crystal & space group & system & theory & computed bandgap [eV] \\
\hline
Al5As4In2P3 & R3m & - & SCAN+rVV10 & 1.08 \\
BrI2La & P2_1/m & - & vdW-DF-cx & 2.36 \\
SrYNO & P4/mmm & on the lattice of CaYNO & HSE & 1.03 \\
Hf3InN & Cmcm & - & HSE & 0.00 \\